Computed values

- Ga2Al3As5 (I-4m2): M06 calculated E_gap 2.45 eV
- cubic Nb2MnRu (No. 225): DFT-r2SCAN average Fermi velocity 3.619 10⁵ m/s
- tetragonal MgTiZr2C (No. 123): DFT-PBEsol room-temperature resistivity 34.9 micro-ohm cm
- orthorhombic InTaO4 (No. 65), +4.5% biaxial strain in the (001) plane: DFT-HSE06 longest In–X distance (X = first-shell neighbor) 2.368 Å, strain perpendicular to the (001) plane -2.177 %
- rhombohedral SnZrCl6 (No. 148): DFT-PBEsol static ε_r 37.8
- tetragonal CdZn5Te6 (No. 115): PET-OMat-S (machine-learned potential) mean atomic volume 30.6 Å³/atom
- CrFeSe2 (P-4m2): r2SCAN+rVV10 (remark: not the ground state; doubtful) enthalpy of formation -0.24 eV/atom
- K2NaBi (P63/mmc): DFT-HSE06 lowest optical phonon frequency at Γ (imaginary shown as negative) 32.37 cm-1